Computed values

vanadium boride V3B2 (P4/mbm, No. 127), F_B defect, 1 in 12 by r2SCAN+SOC -> electronic density of states near the Fermi level (within about 0.4 eV) 0.386 states/eV per atom
Mo2Re2S5Se3 (Pm) by r2SCAN+rVV10+SOC -> electronic density of states near the Fermi level (within about 0.4 eV) 0.397 states/eV per atom
vanadium tantalum carbide VTaC2 (P3, No. 143), Nb_Ta defect (site 3 of 3), 1 in 9 by r2SCAN+SOC -> electronic density of states near the Fermi level (within about 0.4 eV) 0.447 states/eV per atom
strontium tin bismuth oxide Sr2SnBiO6 (Fm-3m, No. 225) by DFT (LDA) -> electronic density of states near the Fermi level (within about 0.4 eV) 0.105 states/eV per atom
titanium tantalum niobium carbide TiTa2Nb5C4 (P3m1, No. 156) by DFT-PBEsol -> electronic density of states near the Fermi level (within about 0.4 eV) 0.563 states/eV per atom
PtPd5As (P4/mmm), Ga substituting for As, 1 in 4 by DFT-PBEsol -> electronic density of states near the Fermi level (within about 0.4 eV) 0.903 states/eV per atom
Ti2VCN2 (I4/mmm, No. 139), Ni_V defect, 1 in 5 by hybrid DFT (HSE06) (remark: doubtful) -> electronic density of states near the Fermi level (within about 0.4 eV) 0.238 states/eV per atom
Mn5Si3-type Y5Si3, Cr_Y defect (15-fold site), 1 in 20 by DFT (r2SCAN) -> electronic density of states near the Fermi level (within about 0.4 eV) 0.517 states/eV per atom, electron spin polarization in an energy window around EF 3.89 %, net spin magnetic moment per cell 2.876 μ_B, largest atomic spin magnetic moment 3.925 μ_B
titanium gallium nitride Ti7GaN2 (Fm-3m, No. 225), P_N defect, 1 in 8 by hybrid DFT (HSE06) (remark: doubtful: the average over energy may be far from the value at the Fermi level itself, and can even change the other way) -> electronic density of states near the Fermi level (within about 0.4 eV) 0.659 states/eV per atom
famatinite Cu3SbS4 (I-42m), Zr substituting for Sb, 1 in 4 by DFT-PBEsol -> electronic density of states near the Fermi level (within about 0.4 eV) 0.391 states/eV per atom
Ti7MoC4 (R3m) by hybrid DFT (HSE06) -> electronic density of states near the Fermi level (within about 0.4 eV) 0.447 states/eV per atom
A15 Nb3Sn (Pm-3n), Ga substituting for Sn, 1 in 8 by DFT (r2SCAN) -> electronic density of states near the Fermi level (within about 0.4 eV) 1.112 states/eV per atom